| crystal | system | method | remark | result |
|---|---|---|---|---|
| gaseous Ta(NtBu)(NH2)2 | name: diamido(tert-butylimido)tantalum | G0W0@ωB97X-D3(BJ)//ωB97X-D3(BJ) | not checked against measurements | E$_B$ of occupied level 1 (numbered from the HOMO, degenerate levels grouped) 6.8 eV; E$_B$ of occupied level 2 (numbered from the HOMO, degenerate levels grouped) 8.6 eV; E$_B$ of occupied level 3 (numbered from the HOMO, degenerate levels grouped) 8.8 eV; E$_B$ of occupied level 4 (numbered from the HOMO, degenerate levels grouped) 9.8 eV; E$_B$ of occupied level 5 (numbered from the HOMO, degenerate levels grouped) 10.2 eV; E$_B$ of occupied level 6 (numbered from the HOMO, degenerate levels grouped) 11.8 eV |
| gaseous In(SiMe3)Cl2 | name: dichloro(trimethylsilyl)indium | G0W0@ωB97X-D3(BJ)//ωB97X-D3(BJ) | - | E$_B$ of occupied level 1 (numbered from the HOMO, degenerate levels grouped) 9.7 eV |
| gaseous Ta(OEt)5 | name: pentaethoxotantalum | G0W0@ωB97X-D3(BJ)//ωB97X-D3(BJ) | not checked against measurements | E$_B$ of occupied level 1 (numbered from the HOMO, degenerate levels grouped) 9.9 eV; E$_B$ of occupied level 2 (numbered from the HOMO, degenerate levels grouped) 10.2 eV; E$_B$ of occupied level 3 (numbered from the HOMO, degenerate levels grouped) 10.7 eV; E$_B$ of occupied level 4 (numbered from the HOMO, degenerate levels grouped) 11.3 eV; E$_B$ of occupied level 5 (numbered from the HOMO, degenerate levels grouped) 11.3 eV; E$_B$ of occupied level 6 (numbered from the HOMO, degenerate levels grouped) 13.0 eV |
| gaseous MoCl5(OMe2) | name: pentachloro(dimethyl ether)molybdenum | G0W0@ωB97X-D3(BJ)//ωB97X-D3(BJ) | not checked against measurements | E$_B$ of occupied level 1 (numbered from the HOMO, degenerate levels grouped) 9.2 eV; E$_B$ of occupied level 2 (numbered from the HOMO, degenerate levels grouped) 10.5 eV; E$_B$ of occupied level 3 (numbered from the HOMO, degenerate levels grouped) 11.0 eV; E$_B$ of occupied level 4 (numbered from the HOMO, degenerate levels grouped) 11.2 eV; E$_B$ of occupied level 5 (numbered from the HOMO, degenerate levels grouped) 11.3 eV; E$_B$ of occupied level 6 (numbered from the HOMO, degenerate levels grouped) 11.7 eV |
| gaseous MnBr(CO)3 | name: bromotricarbonylmanganese | G0W0@ωB97X-D3(BJ)//ωB97X-D3(BJ) | not checked against measurements | E$_B$ of occupied level 1 (numbered from the HOMO, degenerate levels grouped) 9.4 eV; E$_B$ of occupied level 2 (numbered from the HOMO, degenerate levels grouped) 10.6 eV; E$_B$ of occupied level 3 (numbered from the HOMO, degenerate levels grouped) 11.8 eV; E$_B$ of occupied level 4 (numbered from the HOMO, degenerate levels grouped) 15.3 eV; E$_B$ of occupied level 5 (numbered from the HOMO, degenerate levels grouped) 16.4 eV; E$_B$ of occupied level 6 (numbered from the HOMO, degenerate levels grouped) 16.8 eV |
| gaseous BCl(NMe2) | name: chloro(dimethylamido)boron | G0W0@ωB97X-D3(BJ)//ωB97X-D3(BJ) | not checked against measurements | E$_B$ of occupied level 1 (numbered from the HOMO, degenerate levels grouped) 8.1 eV; E$_B$ of occupied level 2 (numbered from the HOMO, degenerate levels grouped) 10.0 eV; E$_B$ of occupied level 3 (numbered from the HOMO, degenerate levels grouped) 11.9 eV; E$_B$ of occupied level 4 (numbered from the HOMO, degenerate levels grouped) 12.3 eV; E$_B$ of occupied level 5 (numbered from the HOMO, degenerate levels grouped) 12.5 eV; E$_B$ of occupied level 6 (numbered from the HOMO, degenerate levels grouped) 13.8 eV |
| gaseous ZrHF2 | name: difluorohydridozirconium | G0W0@ωB97X-D3(BJ)//ωB97X-D3(BJ) | not checked against measurements | E$_B$ of occupied level 1 (numbered from the HOMO, degenerate levels grouped) 8.0 eV; E$_B$ of occupied level 2 (numbered from the HOMO, degenerate levels grouped) 11.0 eV; E$_B$ of occupied level 3 (numbered from the HOMO, degenerate levels grouped) 14.9 eV; E$_B$ of occupied level 4 (numbered from the HOMO, degenerate levels grouped) 15.2 eV; E$_B$ of occupied level 5 (numbered from the HOMO, degenerate levels grouped) 15.6 eV; E$_B$ of occupied level 6 (numbered from the HOMO, degenerate levels grouped) 16.0 eV |
| gaseous AlCpH2 | name: (cyclopentadienyl)dihydridoaluminium | G0W0@ωB97X-D3(BJ)//ωB97X-D3(BJ) | - | E$_B$ of occupied level 1 (numbered from the HOMO, degenerate levels grouped) 8.7 eV |
| gaseous SiH(NSi2H6) | name: (disilylamido)hydridosilicon | G0W0@ωB97X-D3(BJ)//ωB97X-D3(BJ) | - | E$_B$ of occupied level 1 (numbered from the HOMO, degenerate levels grouped) 9.0 eV; E$_B$ of occupied level 2 (numbered from the HOMO, degenerate levels grouped) 10.8 eV; E$_B$ of occupied level 3 (numbered from the HOMO, degenerate levels grouped) 12.3 eV; E$_B$ of occupied level 4 (numbered from the HOMO, degenerate levels grouped) 12.3 eV; E$_B$ of occupied level 5 (numbered from the HOMO, degenerate levels grouped) 12.8 eV; E$_B$ of occupied level 6 (numbered from the HOMO, degenerate levels grouped) 13.2 eV |
| gaseous ZnMe(OMe) | name: methoxo(methyl)zinc | G0W0@ωB97X-D3(BJ)//ωB97X-D3(BJ) | - | E$_B$ of occupied level 1 (numbered from the HOMO, degenerate levels grouped) 9.8 eV |
| gaseous V(NH2)2 | name: diamidovanadium | G0W0@ωB97X-D3(BJ)//ωB97X-D3(BJ) | not checked against measurements | E$_B$ of occupied level 1 (numbered from the HOMO, degenerate levels grouped) 7.3 eV; E$_B$ of occupied level 2 (numbered from the HOMO, degenerate levels grouped) 8.0 eV; E$_B$ of occupied level 3 (numbered from the HOMO, degenerate levels grouped) 9.2 eV; E$_B$ of occupied level 4 (numbered from the HOMO, degenerate levels grouped) 9.4 eV; E$_B$ of occupied level 5 (numbered from the HOMO, degenerate levels grouped) 12.0 eV; E$_B$ of occupied level 6 (numbered from the HOMO, degenerate levels grouped) 13.1 eV |
| gaseous PH(tBu) | name: (tert-butyl)hydridophosphorus | G0W0@ωB97X-D3(BJ)//ωB97X-D3(BJ) | not checked against measurements | E$_B$ of occupied level 1 (numbered from the HOMO, degenerate levels grouped) 8.8 eV; E$_B$ of occupied level 2 (numbered from the HOMO, degenerate levels grouped) 9.7 eV; E$_B$ of occupied level 3 (numbered from the HOMO, degenerate levels grouped) 10.1 eV; E$_B$ of occupied level 4 (numbered from the HOMO, degenerate levels grouped) 11.6 eV; E$_B$ of occupied level 5 (numbered from the HOMO, degenerate levels grouped) 12.2 eV; E$_B$ of occupied level 6 (numbered from the HOMO, degenerate levels grouped) 13.4 eV |